Q: What does DFT (LDA) give for NiB4 (R-3m, #166) (+1% biaxial strain in the (0001) plane)?
A: The atomic volume is 7.2 A^3/atom.

Q: What does OFR2 give for PdPt2Bi2 (R-3m, #166) (+1% biaxial strain in the (0001) plane)?
A: The average DOS within approximately ±0.2 eV of the Fermi level is 0.430 states/eV per atom, the strain-induced change in total energy is 2.165 meV atom⁻¹ and the average of the two in-plane principal stresses (tension taken as positive) is 1.625 GPa.